Calculated properties

Q: What does RPBE//rev-vdW-DF2 give for C2H5 adsorbate on Ru(0001) predosed with 0.6 p-cymene per square nanometre (1.59 nm² cell, cymene: p-cymene) (remark: the same calculation in rev-vdW-DF2 missed its lab check on clean surfaces; the clean surface's cell may differ in width)?
A: The adsorption energy difference from the bare surface (positive if weaker) is 0.11 eV.